Simulation summary

| crystal | space group | method | result |
|---|---|---|---|
| HoPdSn | P-62m | DFT (r2SCAN) | imaginary part of the interband dielectric function at 3 eV 17; imaginary part of the interband dielectric function at 5 eV 7.3 |
| K2Cu2SeS | Amm2 | hybrid DFT (HSE06) | calculated band-gap energy 2.55 eV |
| Ba3MnPu2O9 | P-3m1 | r2SCAN+U | in-plane electron effective mass m*_ab 21 m_0 |
| Zr5RuCu4 | P4/mmm | DFT (r2SCAN) | absorption cross section per particle volume (C_abs/V) for a small sphere immersed in water, 400 to 700 nm 18 μm²/μm³; absorption cross section per particle volume (C_abs/V) for a small sphere immersed in water, 700 to 1350 nm 5.9 μm²/μm³ |
| RbCaLaCl6 | P-31c | r2SCAN+rVV10 | E above hull 74 meV atom⁻¹; E_coh 4.35 eV/atom; ρ 2.60 g/cm3 |
| TiSnS2 | P6_3/mmc | DFT (r2SCAN) | μ_0M 0.11 T; spin polarization of the density of states at the Fermi level 55 % |
| Na2NiPtO4 | P2/m | r2SCAN+U | density-of-states mass of conduction electrons 3.1 m_0; effective density of states for electrons at room temperature 1.4e+20 per cm³; ΔE to next CB (same spin) 0.17 eV; m_h 2.4 m_0; hole DOS effective mass 5.7 m_0; effective DOS N_v (T = 300 K) 3.4e+20 per cm³ |
| Ti10CrBi4Sb | I422 | DFT (r2SCAN) | volume per atom 19.1 A^3/atom |
| Sc4AsTeSe2 | P2/m | DFT (r2SCAN) | calculated band-gap energy 0.00 eV |
| Ti3NbAl3 | P6_3/m | DFT (r2SCAN) | absorption cross section per particle volume (C_abs/V) for a small sphere immersed in water, 400 to 700 nm 11 μm²/μm³; absorption cross section per particle volume (C_abs/V) for a small sphere immersed in water, 700 to 1350 nm 3.7 μm²/μm³ |
| In2Ga4Bi | P2/m | DFT (r2SCAN) | magnitude of the Bi quadrupole coupling constant 232 MHz; highest Bi NQR frequency 37.0 MHz |
| Ba2MgZn3Ge4 | P-4m2 | DFT (r2SCAN) | average imaginary part of the interband relative permittivity (800–2500 nm) 12 |
| Ce2Rh6H | Fm-3m | DFT (r2SCAN) | CIELAB lightness L* 74; a* value 18; CIELAB b* (+ yellow, − blue) -3; C* 18 |
| KAg2IBr8 | P-1 | r2SCAN+rVV10 | occupied Br 4p band center relative to the valence band maximum -2.10 eV |
| Zr2Ni3Pt3 | Pmmm | DFT (r2SCAN) | volume per atom 14.7 A^3/atom |
| GaTiSe3 | Pnma | r2SCAN+rVV10 | largest sphere-integrated spin magnetic moment 0.71 Bohr magnetons; mean spin splitting ⟨ΔE_s⟩ of the filled bands (topmost 1 eV) 0.012 eV; avg. spin splitting (CBM to CBM + 1 eV) 0.011 eV; energy of the most stable non-altermagnetic spin configuration with respect to the most stable altermagnetic one 7.3 meV per magnetic atom |